At the r2SCAN+rVV10 level, the reaction Si-Si + NH3 → Si-NH2 + H-Si of one molecule with one Si-Si bond in amorphous SiOₓ with x = 1.75 (modelled as Si40O70) (at one 2.3 Å bond picked for a low product, with the attacked Si bonded to 3 O and 1 Si, and the leaving Si to 3 O and 1 Si at angles of 110°, 110° and 111° to the bond) (remark: the glass is a bond-switching model; other bonds change too) shows a ΔE_ZPE at the TS (vs. free gas + empty glass) of -0.01 eV. According to rev-vdW-DF2, the band of the Si-Cl stretch of Cl bonded to Si (one mode per cell) at the reacting site after the step SiH3Cl(g) → SiH2Cl* + H* (at neighbouring atoms of two dimers in one row (bare Si and bare Ge)) on silicon (001) (clean, 2x1 reconstruction) (cell covering 2.4 square nanometres) (remark: not checked against measurements; the product may have lower forms) has a per-cell infrared absorption intensity for light polarized normal to the surface of 14 km/mol. At the RPBE level, CdTe (F-43m, #216) (fully relaxed (001)[100] shear deformation) shows a shear force per unit deformed area at 21% shear strain of 3.54 GPa, a shear force per unit deformed area at 24.5% shear strain of 4.05 GPa, a shear force per unit deformed area at 28% shear strain of 4.48 GPa, a shear force per unit deformed area at 29.5% shear strain of 4.61 GPa, a shear force per unit deformed area at 31.5% shear strain of 4.45 GPa and a shear force per unit deformed area at 35% shear strain of 3.50 GPa. According to CCSD(T)//ωB97X-D3(BJ), the gas-phase ion-pair formation e⁻ + AlMe2(OSiMe3) → AlMe(OSiMe3)⁺ (rearranged) + CH3⁻ + e⁻ (remark: not checked against measurements) has a thermochemical threshold at 0 K of 9.73 eV. At the ωB97M-V/C-PCM//B3LYP-D4 level, the wet chemical oxidation of the Ge-Si bond in SiGe (cluster model Ge(OH)2F-SiH3) by HO2⁻ in water (explicit solvation by 3 extra waters, 1 molar etchant, oxidation in more than one elementary step) (remark: this method missed its lab check; no saddle was found, so a constrained structure stands in for it) shows a ΔG_TS1 relative to the sum of the isolated reactants (Ge–O bond making, T = 25 °C) of 6.4 kJ/mol. According to PBEsol with a finer k-mesh on r2SCAN+rVV10 geometries, (001)-oriented polar orthorhombic HfO2 (space group Pca2_1) between short-circuited (110)-oriented tungsten electrodes (8 cation planes thick, bcc W strained to fit the film, abrupt single-domain model, polarization counted from cubic fluorite, with 1/2 O removed for each outermost cation at its top interface, polarized toward the top interface) (remark: the same calculation in HSE06 missed its lab check) has a Φ_n (P pointing away from the interface) of 1.48 eV, an n-type Schottky barrier with polarisation pointing towards the interface of 1.27 eV, a hole barrier height for polarization directed away from the interface of 2.89 eV and a φ_Bp at the interface where P points from the film into the electrode of 3.10 eV. According to r2SCAN+rVV10, a vacuum-separated Hf0.5Zr0.5O2 (010) slab containing 6 cation planes and constructed from the antipolar orthorhombic structure (space group Pbca) (indexed with a = 10.0 Å, b = 5.2 Å, c = 5.1 Å, Hf and Zr on alternating planes, each surface with 2 × (2 F in place of one O) per 51 Å²) (remark: not checked against measurements; the k-mesh can miss a band edge) has an ionization energy of the surface with the higher vacuum level of 8.25 eV, an IP (surface with the lower vacuum level) of 8.08 eV, an electron affinity of the surface with the higher vacuum level of 3.91 eV, an E_vac − E_CBM on the side where the vacuum level is lower of 3.74 eV and a computed electronic band gap (counting any surface states) of 4.33 eV. At the harmonic transition-state theory on RPBE//rev-vdW-DF2 level, CH3NC(ads) → CH2NC(ads) + H(ads) on C54-TiSi2(131) (Si/Ti termination, a < b < c) shows a log10 k_f(200 °C) in s⁻¹ of 2.7, a log10 k_f(300 °C) in s⁻¹ of 4.4, a log10 k_f(400 °C) in s⁻¹ of 5.5 and a log10 k_b (s⁻¹ per site, unit coverages) at 300 °C of 8.6. At the PBE0-D3(BJ)//ωB97X-D3(BJ) level, the gas-phase protolysis SiClI(CH3)2 + HI → SiClI2CH3 + CH4 shows a ΔH_r(T = 298 K) of -69.5 kJ/mol. According to PBEsol on HSE06 geometries, a K–C defect pair (K_i–C_O) in alpha-quartz SiO2 (charge +1, spin 1, about C1 symmetry, nucleus: O with 2 Si at 1.61 to 1.62 Å, 2.77 Å from the atom with the most spin) has a ¹⁷O A_iso of -1.05 MHz, an axial component of the ¹⁷O hyperfine tensor, (A∥ − A_iso)/2 of -2.94 MHz, a ¹⁷O quadrupole coupling constant of -4.88 MHz and a spin-up minus spin-down electron count in the atom's Voronoi cell of 0.042 electrons. At the binary-encounter-Bethe (BEB) theory on Hartree-Fock orbitals with an ωB97M-V threshold level, gaseous AlF3(SMe2) (name: (dimethyl sulfide)trifluoroaluminium) (remark: this method missed its lab check) shows a total electron-impact ionization cross section at the peak of 12.8 Å². At the rev-vdW-DF2 level, Ir(CH2CHCH2)3 adsorbed on Ir(211) with an O precoverage of 7.7 nm⁻² (1.82 nm² of surface per periodic cell) (remark: this method missed its lab check on clean surfaces) shows an adsorption energy (negative values indicate binding) of -2.14 eV. According to r2SCAN on r2SCAN+rVV10 geometries, a Hf atom (in C8H26HfN4; bonded to 4 N, and to 2 O of the surface) of reacted Hf(NMe2)4 (turned into C8H26HfN4 (with H2 from the slab, on O)) on ZrO2(001) (monoclinic, hydroxylated, bridging OH at 7.5 nm⁻²) (θ = 0.93 nm⁻²) (remark: other products may be lower) has a ground-state Bader charge of Hf of 2.49 e, a Hf Bader charge (core-hole state, incl. hole charge) of 2.52 e and a screening electrons gained by the adsorbate with the core hole (Bader count, which overstates charge transfer) of 0.30. According to r2SCAN + T-matrix and Boltzmann transport, Ag on the Ge site (AgGe) in zincblende Ge0.5Si0.5 (F-43m, #216) (ordered host, defect in charge state -1, excluding free-carrier scattering) (remark: this method missed its lab check on dopants that give free carriers; rough, as its electronic state depends on the k-points; the real, disordered material conducts heat much less well; sensitive to a small gap between the defect's levels) has a lattice thermal conductivity (LTC) with 1 × 10^17 defects/cm^3 at room temperature of 125 W m-1 K-1, a phononic thermal conductivity at room temperature with 1 × 10¹⁸ defects per cubic centimeter of 109 W m-1 K-1, a κ_L at room temperature with 1 × 10¹⁹ defects/cm³ of 72.2 W m-1 K-1 and a κ_ph (T = 300 K, N_def = 1 × 10²⁰ cm⁻³) of 30.6 W m-1 K-1. At the DFT-HSE06 level, C on Ga's site with added H near the interface of Si3N4 on the polar faces of GaN (0.5 Å into the GaN from interface 1, the Ga face, (0001), of GaN against Si3N4) (remark: one site in one model; a metastable level; includes a wider rearrangement of the stack; this method missed its lab check) shows a +2/+1 CTL relative to the GaN VBM of 2.38 eV and a +1/0 CTL relative to the GaN VBM of 2.18 eV. According to r2SCAN ΔSCF on r2SCAN+rVV10 geometries, a surface Ti atom (bonded to 5 O, and to O of the adsorbate; 1.3 Å below the adsorbate-free surface's top heavy atom; one of 2 alike) beside reacted hexafluoroacetylacetone (enol) (split into C5HF6O2 (on Ti) and H (on O)) on clean rutile TiO2(110) (θ = 0.87 nm⁻²) (remark: its lab check passed, but had no case like this; its calibration, in a metal, may not carry over; other products may be lower; less sure, as electrons probably drifted into a level that the hole pulls down; less sure for a transition metal in a compound) has a BE(Ti 2p3/2) relative to E_vac of the surface prior to adsorption (single-line experimental calibration) of 463.93 eV. According to RPBE//rev-vdW-DF2, atomic N overlayer on θ-CuAl2(101), Al/Cu-terminated (1.41 nm² of surface per periodic cell) (remark: not checked against measurements; the surface itself rearranges; at best metastable in rev-vdW-DF2; lies above a mixture of thinner and denser layers in rev-vdW-DF2) has a ΔE_f per adsorbate at 2.1 nm^-2 vs. N2(g), mean of -0.53 eV. At the r2SCAN on r2SCAN+rVV10 geometries level, a surface Al atom (bonded to 4 O and F, and to F of the adsorbate; 3.2 Å below the adsorbate-free surface's top heavy atom) beside reacted F2 (split into 2 × F (on Al)) on amorphous Al2O3 with 7.2 F per nm² (coverage 0.90 per nm²) (remark: one small patch, and a learned potential made the glass; the surface is metastable, as it has a lower form; other products may be lower) shows a ground-state Bader charge of Al of 2.53 e and an Al Bader charge (core-hole state, incl. hole charge) of 3.02 e. According to DFT-r2SCAN, a Ga atom (bonded to 5 O; 3.59 Å from the defect) at an O vacancy holding one H (charge +1; as H on metal; the missing O was bonded to 3 Ga; nearest metals Ga at 1.9 Å, Ga at 2.2 Å, Ga at 2.5 Å, Ga at 3.4 Å and Ga at 3.4 Å) in amorphous oxide of In and Ga in the atomic ratio 1:5 (remark: such values missed their lab check; a learned potential made the glass; includes a lasting rearrangement of the glass) has a ⁷¹Ga quadrupolar coupling constant C_Q of -14.3 MHz and a quadrupole asymmetry parameter η of 0.54. According to DFT-r2SCAN, an O vacancy near the interface of amorphous SiO2 on amorphous InGaZnO4 (0.3 Å into the amorphous SiO2 from interface 1) (remark: one site in one model; one charge is only metastable; a nearby site is lower; a lower state of another sort isn't counted; the same calculation in HSE06 missed its lab check) has a (+2/+1) charge transition level above the VBM of amorphous InGaZnO4 of 1.91 eV and a (+2/0) charge transition level above the VBM of amorphous InGaZnO4 of 1.69 eV. According to LAK on r2SCAN geometries, a Zn atom (bonded to 4 O at 1.89 to 2.00 Å) in amorphous In-Zn oxide (In:Zn = 1:3) (defect-free, quenched sample 5) (remark: such values missed their lab check; a learned potential made the glass) has a ⁶⁷Zn C_Q of -22.1 MHz. At the ωB97M-V/C-PCM//B3LYP-D4 level, the aqueous reaction Al(OH)2(H2O)-OSi(OH)3 + H3PO4 (Al–O cleavage, Al silicate cluster model) (3 additional explicit water molecules, 1 M etchant, pathway in which the metal first binds the incoming group) (remark: this method missed its lab check; the change with temperature is unreliable; the metal has fewer neighbors than in many solids, so may react far more easily than its film; the metal may hold too few waters; ωB97M-V's barriers on metals are below measured ones; forms with a further bridge, which can be much lower, were left out) shows a base-10 logarithm of the per-bond Eyring rate in s⁻¹ at 80 °C and an etchant concentration of 1 mol L⁻¹ of 6.1 and a base-10 logarithm of the per-bond Eyring rate in s⁻¹ at 160 °C and an etchant concentration of 1 mol L⁻¹ of 7.4. According to r2SCAN on r2SCAN+rVV10 geometries, the reaction Si-O + HCl → Si-Cl + H-O of one molecule with one Si-O bond in Si30B8O72 glass (a borosilicate with cation ratio B:Si = 4:15) (scission of a representative 1.61 Å bond, with 4 O around the attacked silicon and 2 Si subtending 144° at the leaving oxygen) (remark: not checked against measurements; the glass is a bond-switching model) has an energy of the pre-reaction complex relative to the gas-phase molecule and the bare glass of -0.19 eV. According to transition-state theory on r2SCAN+rVV10, a Sn monomer at a close-packed step on Cu(100) (remark: this method missed its lab check on barriers) has a hop frequency per pathway on the terrace at 25 °C of 15000 s⁻¹, a hop frequency per pathway on the terrace at 100 °C of 650000 s⁻¹, a hop frequency per pathway on the terrace at 250 °C of 4.9e+07 s⁻¹ and a hop frequency per pathway on the terrace at 400 °C of 5.4e+08 s⁻¹. According to DFT-r2SCAN, a substitutional In atom (InC) in diamond (C) (net magnetization 2 μB (q = +1), 1 μB (q = 0)) (remark: such energies were too low in their lab check) has a vertical PL energy, conduction band electron captured by the defect at q = +1 of 3.86 eV, a vertical electron photoionization energy of the defect in charge state 0 of 4.05 eV, an E_em^vert (h⁺ capture, initial q = 0) of 0.31 eV and an E_abs for hole photoemission to the valence band from q = +1 (vertical) of 0.50 eV. At the DFT-HSE06 level, a single O vacancy near where noncrystalline Al2O3 meets the (11-20) face of ZnO (at a depth of 5.3 Å in amorphous Al2O3 from interface 2, 3-fold coordinated by Al) (remark: one site in one model; a metastable level; this method missed its lab check; includes rebonding) shows a vertical CTL from q = 0 to q = +1 with respect to the ZnO VBM of 0.69 eV, a structural relaxation energy after vertical charging, q = 0 to q = +1 of 1.81 eV and a mass-weighted structural difference between the equilibrium geometries in charge states +1 and 0 of 6.0 amu^½ Å. At the LDA on r2SCAN+rVV10 geometries level, (001)-oriented polar orthorhombic Hf0.5Zr0.5O2 (space group Pca2_1) between short-circuited (110)-oriented palladium electrodes (8-cation-layer film, cation-ordered, fcc Pd electrodes strained to the film's lattice, monodomain, sharp interfaces, polarization referenced to the cubic fluorite phase) (remark: the same calculation in r2SCAN+rVV10 missed its lab check; an electrode reconstructed; includes any change in the interface's bonding) shows an n-type SBH difference between polarization states (away from minus toward the electrode) of -0.48 eV. According to DFT-r2SCAN, a Si dangling bond (backed by three Si, a centre of the Pb family) with added O near the interface of Si4O5N2 on Si(001) (0.9 Å into the Si from interface 1) (remark: one site in one model; one charge is only metastable; a lower structure may be missing; the passivant also bonds to other atoms; its rebonding leaves an atom further out short of a bond; the same calculation in HSE06 missed its lab check) has a trap energy E_T − E_V for the +1/0 transition, referenced to the Si valence band of -0.06 eV and a trap energy E_T − E_V for the 0/-1 transition, referenced to the Si valence band of 0.78 eV. According to r2SCAN with a full core hole, an O atom (neighbours Ga at 1.81 Å (which has 4 O), In at 2.10 Å (5 O), In at 2.18 Å (5 O), In at 2.61 Å (6 O)) in In-Ga-Zn oxide (amorphous, 3:2:1 metal atomic ratio) (melt-quench model no. 1, without defects, 1 eV smearing, energy calibration from the experimental ZnO peak position) (remark: not checked against measurements; a learned potential made the glass) has an O K-edge absorption intensity at the top of peak 1 of 4 (as a cross section) of 1.22 Mb, an oxygen K-edge photoabsorption cross section at peak 2 of 4 of 0.75 Mb, an oxygen K-edge X-ray absorption cross section at peak 3 of 4 of 0.60 Mb and a maximum cross-section of the 4th of 4 peaks in the O K-edge absorption spectrum of 0.49 Mb. According to binary-encounter-Bethe (BEB) theory on G0W0 levels//ωB97X-D3(BJ), gaseous H2 (name: hydrogen) (remark: not checked against measurements) has an electron energy at the peak of the ionisation cross section of 70 eV. According to DFT-r2SCAN, the Si→C substitution at the coincident-site-lattice interface of C54 TiSi2(001) and TiN(111) with Ti termination (area per solute 1.38 nm², commensurate at 7:19 surface cells, twist angle of 4.2°, in-plane strains of -3.1% and -3.6% in TiN, lattice axes labelled a < b < c) (remark: this method missed its lab check; an idealized interface, with no sites tried inside the TiN; may not be fully relaxed; the host has moments that may be an artifact; the interface was relaxed in a higher electronic state; the fracture surfaces are metastable; the conductor would break within itself first) has a change in Griffith work of interfacial separation per solute atom (Rice-Wang, negative if embrittling), solute on the TiSi2 fracture surface of -0.73 eV and a change in work of separation per unit area, solute on the TiSi2 fracture surface of -0.08 J/m2. According to B3LYP-D4/C-PCM, intermediate, Si-O cleavage in SiH(GeH3)2-OH by H2O with H3PO4 assistance (aq), cluster model of SiGe (3 further explicit waters, etchant at 1 mol/L, associative path; at this point: adduct) has a r(Si–O_leaving) of 2.094 Å.